Computed values

ωB97M-V/C-PCM//B3LYP-D4 run on breaking of the Ge-O bond in a cluster model of GeO2, Ge(OH)3-OGeH3, on reaction with HCl in the aqueous phase, microsolvated by 3 additional H2O, c(preassociated etchant) = 1 mol/L, associative path (remark: this method missed its lab check; the change with temperature is unreliable) finished: lg(k/s⁻¹) per bond from Eyring theory at 80 °C and c(preassociated etchant) = 1 mol/L = 7.8
transition-state theory with Eckart tunneling on ωB97M-V//ωB97X-D3(BJ) run on gas-phase reaction Hf(MeCp)2(CH3)2 + HOSiH2OSiH2OH → Hf(OSiH2OSiH2OH)(MeCp)(CH3)2 + MeCpH, second reactant: a molecular model of a pair of neighbouring silanols; surface modeled: silica; MeCpH: 1-methylcyclopentadiene (remark: not checked against measurements; a proton relay through the neighboring OH wasn't searched, and can be far lower; another of the model's groups binds in the highest saddle, which may lie too low; part of the path wasn't followed, so the barrier may be higher) finished: log10 of the reaction efficiency k/k_coll at 100 °C in the high-pressure limit = -14.6, log10 of the reaction efficiency k/k_coll at 200 °C in the high-pressure limit = -13.3, log10 of the reaction efficiency k/k_coll at 300 °C in the high-pressure limit = -12.3, log10 of the reaction efficiency k/k_coll at 400 °C in the high-pressure limit = -11.7
r²SCAN on r²SCAN+rVV10 geometries run on clean (110)-oriented RuAl surface, surface Al atom (bonded to 6 Ru and 4 Al, and to Cl of the adsorbate; level with the adsorbate-free surface's top heavy atom) beside reacted TiCl4 (split into Cl3Ti (on Al and Ru) and Cl (on Al and Ru)), at a coverage of 1.00/nm² (remark: other products may be lower) finished: Bader charge on Al in the ground state = 1.93 e, QTAIM charge of Al in the presence of the core hole, including the hole's charge = 0.61 e
PBEsol run on Ruddlesden-Popper Sr3Ti2O7 supercell (2 f.u.) in which Ba replaces 2 of the Sr atoms, lowest-energy configuration found, relaxed to zero stress, space group I4/mmm (remark: not checked against measurements) finished: minimum Γ-point optical phonon wavenumber (24-atom cell, without LO/TO splitting) = 71 cm^-1, Gamma-point frequency of the top optical branch (24-atom cell, nonanalytic term omitted) = 769 cm^-1